First-principles data

Within harmonic transition-state theory on RPBE//rev-vdW-DF2, HCOOH* → CHOH* + O* on EtCp-precovered Ir(111) (1.2 EtCp/nm²) (1.61 nm² cell) (remark: any barrier to entering the layer is left out) is found to have a log10(reaction probability per collision from the gas) at 300 °C, site blocking by the layer ignored of -14.7.

Within harmonic transition-state theory on RPBE//rev-vdW-DF2, the reaction CH3CH2I* → C2H5* + I* on Rh(111) precovered with 1.9 (MeCp) per nm² (1.57 nm² cell) (remark: any barrier to entering the layer is left out) is found to have a log10(reaction probability per collision from the gas) at 300 °C, site blocking by the layer ignored of -8.7.

the reaction MoH2(EtCp)2* → MoH2(cyclo[C(CH2CH2)CHCHCHCH])(EtCp)* + H* on Mo(110) precovered with 9.1 NH per nm² (1.75 nm² cell) was studied in harmonic transition-state theory on r²SCAN+rVV10//rev-vdW-DF2 (remark: the same calculation in rev-vdW-DF2 missed its lab check on clean surfaces' barriers; the layer has a lower arrangement that the search missed; the program warned about an electronic state; the layer rearranges into a higher form than its reference, and a lower one may exist; may be too fast, as any rise to the separated fragments isn't counted), where its log10(reaction probability per collision from the gas) at 300 °C, site blocking by the layer ignored equals 0.0.

Within harmonic transition-state theory on rev-vdW-DF2, H transfer from adsorbed CH$_{3}$CH(CH$_{3}$)OH to the surface, leaving adsorbed CH$_{3}$CH(CH$_{3}$)O, on Ru(0001) already bearing 1.9 MeCp ligands per square nanometer (1.59 nm² cell) (remark: this method missed its lab check on clean surfaces' barriers; any barrier to entering the layer is left out; may be too fast, as any rise to the separated fragments isn't counted) is found to have a log10(reaction probability per collision from the gas) at 300 °C, site blocking by the layer ignored of -0.9.